Calculations on SrCaSn(PO4)2 (P21/m) with HSE06 hybrid DFT yield a computed lowest direct bandgap of 5.60 eV, a computed band gap with SOC of 5.58 eV and a computed Eg^dir (with SOC) of 5.58 eV.

Calculations on NiCN2 (P63/mmc) with r2SCAN meta-GGA yield an electron effective mass in the ab plane of 3.4 m_0 and an electron effective mass along c of 0.72 m_0.

With r2SCAN meta-GGA, we obtain for Ba6Sr (R-3m) a C11 of 20.1 GPa, a C12 of 4.1 GPa, a C13 of 2.7 GPa, a C33 of 21.1 GPa, a C44 of 5.8 GPa and a C14 of 3.4 GPa.

Calculations on Ce3Rh2Ge2 (Pbcm) with r2SCAN meta-GGA yield a volume of 22 A^3/atom.

Calculations on BaCaAgZn (F-43m) with r2SCAN meta-GGA yield an average interband ε₂ between 800 and 2500 nm of 27.

With r2SCAN meta-GGA, we obtain for Na2InGaO4 (P2/m) an electron occupation of the 4p subshell per gallium atom of 0.8, a barycentre of the filled part of the Ga 4p band referenced to the valence band edge Ev of -2.89 eV, an electron occupation of the 2p subshell per oxygen atom of 5.1 and a barycentre of the filled part of the O 2p band referenced to the valence band edge Ev of -1.72 eV.

With r2SCAN+U+rVV10, we obtain for NH4VO(PO4)·H2O (P21) a valence band edge splitting ΔEv between spin channels of 1.42 eV and an energy separation between the spin-up and spin-down conduction band minima of 0.73 eV.

With r2SCAN meta-GGA, we obtain for SrSO3 (Pnma) a hull distance of 71 meV per atom, a cohesive energy (E_coh) of 5.01 eV per atom and a density ρ of 3.94 g/cm^3. As measured, SrSO3 (orthorhombic) has a density of 3.9 g/cm³.

With r2SCAN meta-GGA, we obtain for SrSnS2F (P4/nmm) an electron occupation of the 2p subshell per fluorine atom of 5.8 and an occupied F 2p band centre relative to EF of -4.68 eV.

With r2SCAN+U, we obtain for MnSiO3 (C2/c) an average electron effective mass of 0.47 m_0.

With r2SCAN meta-GGA, we obtain for Th2CH2 (P-3m1) a Re(ε) at 633 nm of -1.3 and an imaginary dielectric function ε2(633 nm) of 9.9.

Calculations on C7H2Br2FN (P21/c) with r2SCAN+rVV10 yield an average electron effective mass of 4.30 m_0.

Calculations on SrPtSn3 (I4mm) with r2SCAN meta-GGA yield an electron occupation of the 5d subshell per platinum atom of 9.1, an occupied Pt 5d band centre relative to EF of -3.79 eV, an electron occupation of the 5s subshell per tin atom of 1.5, an occupied Sn 5s band centre relative to EF of -7.42 eV, an electron occupation of the 5p subshell per tin atom of 2.8 and an occupied Sn 5p band centre relative to EF of -3.24 eV.

With r2SCAN+U, we obtain for CoV2O6 (P21/c) a modulus of the vanadium nuclear quadrupole coupling e²Qq/h of 5.00 MHz and a highest-frequency V NQR line of 1.03 MHz.

Calculations on Na3Fe(BO3)(PO4) (P21/m) with r2SCAN+U yield an electron occupation of the 2p subshell per oxygen atom of 5.1 and a barycentre of the filled part of the O 2p band referenced to the valence band edge Ev of -3.18 eV.

Calculations on GeV(BO3)2 (R-3) with r2SCAN+U yield an electron effective mass in the ab plane of 1.1 m_0 and an electron effective mass along c of 2.9 m_0.